Computed values

At the r2SCAN+D3(BJ) level, Li2IrBr2Cl4 in P-1 (+1% biaxial strain in the (001) plane) shows a volume of 21.8 Å³/atom.
At the LDA level, ZnSb$_{2}$O$_{6}$ in C2/m (on the lattice of ZnV2O6) shows a hole mass (harmonic mean over directions) of 1.143 m_e.
According to r2SCAN, C15 NbCo2 in Fd-3m (+3% uniaxial strain along [001]) has a density of states within about 0.2 eV of the Fermi level of 1.505 states/eV per atom, an energy relative to the unstrained cell of 9.200 meV/atom and a uniaxial stress, positive in tension of 7.852 GPa.
According to r2SCAN, the Mn-Ni-Cu compound MnNi$_{5}$Cu$_{6}$ in Immm (at 6 GPa) has a net magnetic moment of 0.49 μB/atom.
At the HSE06 level, Cu$_{3}$InS$_{6}$ (copper indium sulfide) in Cmmm shows a calculated band gap of 0.00 eV.
At the PET-OMat-S (machine-learned potential) level, Ba$_{3}$Ag$_{3}$AlCd$_{2}$Ge$_{6}$ in F222 shows a volume of 24.2 Å³/atom.
At the PBEsol level, the Y-Fe-Bi compound Y$_{6}$FeBi$_{2}$ in P$\bar{6}$2m shows a formation energy of -0.49 eV/atom.
According to PBEsol, Pt7Pd in Fm-3m (remark: without LO-TO splitting) has a highest zone-center phonon frequency of 216 cm-1.
According to PBEsol+DMFT, the Ti-W-Al-Cu compound Ti$_{2}$W$_{10}$Al$_{3}$Cu in Fmm2 (+3% biaxial strain in the (001) plane) has a largest lasting moment of a d shell in the paramagnet of 0.102 μB, a largest instantaneous moment of a d shell of 1.594 μB and a mass enhancement of the quasiparticles of 1.025.
According to HSE06, Pd$_{2}$S$_{3}$ (palladium sulfide) in R$\bar{3}$m has a density of states within about 0.2 eV of the Fermi level of 0.450 states/eV per atom.
According to PBEsol, Ba$_{2}$AlSiP in P2$_{1}$/m has a bulk modulus of 24 GPa.
According to LDA, CSe2 in P42/mnm (remark: doubtful: it relaxed to a cell whose proportions differ from the given one's by over 8%) has a mean electron effective mass of 0.66 m_e.